[PBE+D3(BJ)] Na3AgLi4S4 (sodium silver lithium sulfide) in P-43m, cubic: formation energy = -1.11 eV per atom
[LDA] B20 NiSi in P213, cubic, aluminum atom occupying a nickel lattice site, Al doping level: 25%: density of states within about 0.4 eV of the Fermi level = 0.380 states/eV per atom